As₂Be₂Li₄S (P3̄m1, trigonal), carriers: holes, per-atom: 0.1 by DFT (r2SCAN) => SC transition temperature (r2SCAN, hole-doped, 0.1 h⁺/atom) 12.7 K, T_c (anisotropic, r2SCAN, 0.1 holes/atom) 12.8 K, r2SCAN electron-phonon coupling constant λ at a doping of 0.1 holes per atom 1.03, r2SCAN ω_ln for hole doping of 0.1 per atom 15.1 meV
SSe₃ (P3₁21, trigonal), carriers: holes, per-atom: 0.1 by DFT (r2SCAN) => SC transition temperature (r2SCAN, hole-doped, 0.1 h⁺/atom) 7.5 K, T_c (anisotropic, r2SCAN, 0.1 holes/atom) 7.6 K, r2SCAN electron-phonon coupling constant λ at a doping of 0.1 holes per atom 1.45, r2SCAN ω_ln for hole doping of 0.1 per atom 5.5 meV
Ge₂Te₃ (C2, monoclinic), carriers: holes, per-atom: 0.1 by DFT (r2SCAN) => SC transition temperature (r2SCAN, hole-doped, 0.1 h⁺/atom) 3.0 K, T_c (anisotropic, r2SCAN, 0.1 holes/atom) 3.1 K, r2SCAN electron-phonon coupling constant λ at a doping of 0.1 holes per atom 0.97, r2SCAN ω_ln for hole doping of 0.1 per atom 4.0 meV
CaSnTe2 (R-3m), carriers: holes, per-atom: 0.1 by DFT (r2SCAN) => SC transition temperature (r2SCAN, hole-doped, 0.1 h⁺/atom) 2.5 K, T_c (anisotropic, r2SCAN, 0.1 holes/atom) 2.6 K, r2SCAN electron-phonon coupling constant λ at a doping of 0.1 holes per atom 0.64, r2SCAN ω_ln for hole doping of 0.1 per atom 7.9 meV
KAgTe (P63/mmc), carriers: holes, per-atom: 0.1 by DFT (r2SCAN) => SC transition temperature (r2SCAN, hole-doped, 0.1 h⁺/atom) 0.0 K, T_c (anisotropic, r2SCAN, 0.1 holes/atom) 0.0 K, r2SCAN electron-phonon coupling constant λ at a doping of 0.1 holes per atom 0.17, r2SCAN ω_ln for hole doping of 0.1 per atom 9.1 meV
AgCd2GaS4 (Pmn21), carriers: holes, per-atom: 0.1 by DFT (r2SCAN) => SC transition temperature (r2SCAN, hole-doped, 0.1 h⁺/atom) 0.2 K, T_c (anisotropic, r2SCAN, 0.1 holes/atom) 0.3 K, r2SCAN electron-phonon coupling constant λ at a doping of 0.1 holes per atom 0.39, r2SCAN ω_ln for hole doping of 0.1 per atom 8.0 meV
orthorhombic BeSiN2 (Pna21), carriers: holes, per-atom: 0.1 by DFT (r2SCAN) => SC transition temperature (r2SCAN, hole-doped, 0.1 h⁺/atom) 12.7 K, T_c (anisotropic, r2SCAN, 0.1 holes/atom) 13.2 K, r2SCAN electron-phonon coupling constant λ at a doping of 0.1 holes per atom 0.60, r2SCAN ω_ln for hole doping of 0.1 per atom 51.2 meV
Se₃Te₃ (R3, rhombohedral), carriers: holes, per-atom: 0.1 by DFT (r2SCAN) => SC transition temperature (r2SCAN, hole-doped, 0.1 h⁺/atom) 15.6 K, T_c (anisotropic, r2SCAN, 0.1 holes/atom) 15.4 K, r2SCAN electron-phonon coupling constant λ at a doping of 0.1 holes per atom 3.12, r2SCAN ω_ln for hole doping of 0.1 per atom 5.2 meV
ordered Cd₀.₅Zn₀.₅Sb₂ (F222, orthorhombic), carriers: holes, per-atom: 0.1 by DFT (r2SCAN) => SC transition temperature (r2SCAN, hole-doped, 0.1 h⁺/atom) 5.5 K, T_c (anisotropic, r2SCAN, 0.1 holes/atom) 5.7 K, r2SCAN electron-phonon coupling constant λ at a doping of 0.1 holes per atom 0.96, r2SCAN ω_ln for hole doping of 0.1 per atom 7.5 meV
zinc-blende BP (F4̄3m, cubic), carriers: holes, per-atom: 0.1 by DFT (r2SCAN) => SC transition temperature (r2SCAN, hole-doped, 0.1 h⁺/atom) 2.3 K, T_c (anisotropic, r2SCAN, 0.1 holes/atom) 2.1 K, r2SCAN electron-phonon coupling constant λ at a doping of 0.1 holes per atom 0.39, r2SCAN ω_ln for hole doping of 0.1 per atom 60.9 meV
AgMg2ScSe4 (Cmmm), carriers: holes, per-atom: 0.1 by DFT (r2SCAN) => SC transition temperature (r2SCAN, hole-doped, 0.1 h⁺/atom) 3.1 K, T_c (anisotropic, r2SCAN, 0.1 holes/atom) 3.2 K, r2SCAN electron-phonon coupling constant λ at a doping of 0.1 holes per atom 0.67, r2SCAN ω_ln for hole doping of 0.1 per atom 9.4 meV
LiS₄Se₃Sm₃Sn (P6₃, hexagonal), carriers: holes, per-atom: 0.1 by DFT (r2SCAN) => SC transition temperature (r2SCAN, hole-doped, 0.1 h⁺/atom) 0.8 K, T_c (anisotropic, r2SCAN, 0.1 holes/atom) 0.8 K, r2SCAN electron-phonon coupling constant λ at a doping of 0.1 holes per atom 0.44, r2SCAN ω_ln for hole doping of 0.1 per atom 11.7 meV